Computed values

We ran WC on the point defect $\mathrm{Bi_{Pt}}$ in a sheet of HfSnPtS$_6$ (1-in-4 replacement) (remark: doubtful) and found that its work function is 6.37 eV.
When a (11$\bar{2}$0)-oriented AlNbCN surface [P3m1, no. 156] (9.7 Å slab) is calculated with r2SCAN, the work function is 3.64 eV.
We ran SCAN+rVV10 on a (001)-oriented CaNi$_4$Si$_2$ surface [P4$_2$/mnm, no. 136] (9.0 Å slab) and found that its work function is 4.03 eV.
When a (010)-oriented CaAgGe$_2$ surface [P2$_1$/m, no. 11] (6.4 Å slab) is calculated with vdW-DF2, the work function is 3.97 eV.